- heavily niobium-doped β-Ga2O3 (C2/m) with dopants occupying 8.33% of the gallium sites (3.2×10²¹ atoms/cm³), charge-neutral periodic doping, site bonded to 6 oxygen atoms, cell fixed to the undoped r2SCAN lattice, dopant site symmetry m, no spin-orbit interaction: LAK on r²SCAN geometries (remark: the same calculation in HSE06 missed its lab check; dopant states pin the Fermi level, so the carrier count is an estimate) rigid-band optical effective mass of the undoped host along the a axis at the same electron density 0.350 m0, conductivity effective mass along b for the undoped host with rigid bands filled to the same electron concentration 0.347 m0, optical effective mass perpendicular to the ab plane of the undoped host in the rigid-band approximation at the same electron concentration 0.338 m0
- tin-doped β-Ga2O3 (C2/m) at a doping level of 9.5×10²⁰ cm⁻³ (2.5% of the gallium sites), neutral dopants periodically arranged on sites with 6-fold oxygen coordination, undoped lattice constants from r2SCAN, SOC omitted: TASK on r²SCAN geometries (remark: the same calculation in HSE06 missed its lab check) rigid-band optical effective mass of the undoped host along the a axis at the same electron density 0.456 m0, conductivity effective mass along b for the undoped host with rigid bands filled to the same electron concentration 0.433 m0, optical effective mass perpendicular to the ab plane of the undoped host in the rigid-band approximation at the same electron concentration 0.427 m0
- hafnium-doped β-Ga2O3 (C2/m) at a doping level of 6.3×10²⁰ cm⁻³ (1.67% of the gallium sites), neutral dopants periodically arranged on sites with 6-fold oxygen coordination, undoped lattice constants from r2SCAN, SOC omitted: r²SCAN (remark: the same calculation in HSE06 missed its lab check) rigid-band optical effective mass of the undoped host along the a axis at the same electron density 0.398 m0, conductivity effective mass along b for the undoped host with rigid bands filled to the same electron concentration 0.391 m0, optical effective mass perpendicular to the ab plane of the undoped host in the rigid-band approximation at the same electron concentration 0.382 m0
- fluorine-doped β-Ga2O3 (C2/m) at a doping level of 6.3×10²⁰ cm⁻³ (1.11% of the oxygen sites), periodic supercell, dopant charge state q = 0, site next to 3 Ga (1 on tetrahedral sites), undoped r2SCAN cell parameters, site point group m, SOC not included: r²SCAN (remark: the same calculation in HSE06 missed its lab check; another form is close in energy, and other methods may prefer it) rigid-band optical effective mass of the undoped host along the a axis at the same electron density 0.398 m0, conductivity effective mass along b for the undoped host with rigid bands filled to the same electron concentration 0.391 m0, optical effective mass perpendicular to the ab plane of the undoped host in the rigid-band approximation at the same electron concentration 0.382 m0
- tungsten-doped β-Ga2O3 (C2/m) at a doping level of 9.5×10²⁰ cm⁻³ (2.5% of the gallium sites), neutral dopants periodically arranged on sites with 6-fold oxygen coordination, undoped lattice constants from r2SCAN, SOC omitted: LAK on r²SCAN geometries (remark: the same calculation in HSE06 missed its lab check; dopant states pin the Fermi level, so the carrier count is an estimate) rigid-band optical effective mass of the undoped host along the a axis at the same electron density 0.293 m0, conductivity effective mass along b for the undoped host with rigid bands filled to the same electron concentration 0.293 m0, optical effective mass perpendicular to the ab plane of the undoped host in the rigid-band approximation at the same electron concentration 0.285 m0
- chlorine-doped β-Ga2O3 (C2/m) at a doping level of 6.3×10²⁰ cm⁻³ (1.11% of the oxygen sites), periodic array of neutral dopants, site beside 3 Ga (1 of them tetrahedral), at the undoped r2SCAN lattice, no spin-orbit coupling: TASK on r²SCAN geometries (remark: the same calculation in HSE06 missed its lab check) rigid-band optical effective mass of the undoped host along the a axis at the same electron density 0.421 m0, conductivity effective mass along b for the undoped host with rigid bands filled to the same electron concentration 0.403 m0, optical effective mass perpendicular to the ab plane of the undoped host in the rigid-band approximation at the same electron concentration 0.396 m0
- heavily iodine-doped β-Ga2O3 (C2/m) with dopants occupying 2.78% of the oxygen sites (1.6×10²¹ atoms/cm³), periodic array of neutral dopants, site beside 3 Ga (1 of them tetrahedral), at the undoped r2SCAN lattice, no spin-orbit coupling: HSE06 on r²SCAN geometries (remark: this method missed its lab check; forms that distort the whole host were lower) rigid-band optical effective mass of the undoped host along the a axis at the same electron density 0.482 m0, conductivity effective mass along b for the undoped host with rigid bands filled to the same electron concentration 0.460 m0, optical effective mass perpendicular to the ab plane of the undoped host in the rigid-band approximation at the same electron concentration 0.457 m0
- heavily tantalum-doped β-Ga2O3 (C2/m) with dopants occupying 4.17% of the gallium sites (1.6×10²¹ atoms/cm³), neutral dopants periodically arranged on sites with 6-fold oxygen coordination, undoped lattice constants from r2SCAN, SOC omitted: HSE06 on r²SCAN geometries (remark: this method missed its lab check) rigid-band optical effective mass of the undoped host along the a axis at the same electron density 0.482 m0, conductivity effective mass along b for the undoped host with rigid bands filled to the same electron concentration 0.460 m0, optical effective mass perpendicular to the ab plane of the undoped host in the rigid-band approximation at the same electron concentration 0.457 m0